compound	space group	system	theory	e²qQ/h of ²⁷Al [MHz]	quadrupole asymmetry parameter	net unpaired spin inside the atomic Voronoi polyhedron [electrons]	N_s↑ − N_s↓ in the atom's PAW sphere [electrons]	spin-up minus spin-down p occupation in the atom's PAW sphere [electrons]	d-orbital spin population in the atom's PAW sphere [electrons]
wurtzite aluminum nitride	#186	pair made of a C-for-N substitution and a C-for-N substitution, charge -1, spin 1/2, about Cs symmetry, nucleus: Al with 1 C at 1.91 Å and 3 N at 1.91 to 1.93 Å, 1.91 Å from the atom with the most spin	HSE06 hybrid DFT	-7.81	0.75	0.001	0.001	0.001	0.002